Computed values

We ran optB88-vdW on rev-vdW-DF2 geometries on an ordered monolayer of the carboxylic acid C12H24O3 (R-COOH → RCOO* + H*, R = 11-hydroxyundecyl, H* on a surface anion) on bare (101)-oriented anatase TiO₂ substrate (remark: not checked against measurements; a small difference, which magnifies errors) and found that its reaction energy per added molecule (on going from 2.58 to 3.45 per nm², negative if favourable) is -2.5 eV and its reaction energy per added molecule (on going from 3.45 to 5.17 per nm², negative if favourable) is -2.9 eV. We ran rev-vdW-DF2 on the reaction TiBr4* → TiBr3* + Br* on Al-terminated γ-TiAl(110) precovered with 3.7 CH3CH(CH2)CH3 per nm² (1.37 nm² cell) (remark: this method missed its lab check on clean surfaces' barriers; the surface itself rearranges; the layer rearranges into a higher form than its reference, and a lower one may exist; may include a further rebuilding of the surface; getting through the layer probably has a higher barrier; no saddle, as the path falls straight to the products) and found that its energy of the proposed path's top relative to the gas-phase reactant is -0.40 eV. When the gas-phase formation of RhClI₂ and HCl from RhCl₂I and HI by protonolysis is calculated with ωB97X-D3(BJ) (remark: a ground state's spin is unsure), the Rh-I distance (new bond in the first product) is 2.45 Å, the Rh-I Mayer bond order (new bond in the first product) is 1.21 and the Hirshfeld charge on the Rh in the first product is 0.32 e. We ran r2SCAN on an In atom (bonded to 5 O; 3.53 Å from the defect) at interstitial H (charge -1; as H on metal; nearest metals Ga at 1.5 Å, In at 2.0 Å, In at 2.8 Å, Ga at 3.1 Å and In at 3.5 Å) in a-In-Ga-O (cation ratio In:Ga = 1:1) (remark: not checked against measurements; a learned potential made the glass; usually not the lowest form at this charge; without the cell's charged background, about 0.2 eV higher per unit of positive charge; with the core hole its sign may differ) and found that its initial-state In 1s binding-energy shift (relative to its element's mean in the defect-free film) is 0.29 eV and its initial-state In 1s binding-energy shift (relative to the same atom without the defect) is -0.02 eV.